compound; case; functional; remark; free-surface segregation energy (interstitial, bulk NiSi₂ reference, solute on the SiC fracture face, negative = binding) [eV]
interstitial N atom at the commensurate interface between the Si-terminated (111) surfaces of NiSi₂ and 3C-SiC; one solute atom per 1.13 nm², matched at 9:13 surface cells, rotated by 13.9°, SiC strained by 2.9% and 2.9%; r²SCAN; "not checked against measurements; an idealized interface, with no sites tried inside the SiC; the conductor would break within itself first; includes a transfer of charge that parted faces wouldn't have"; -2.53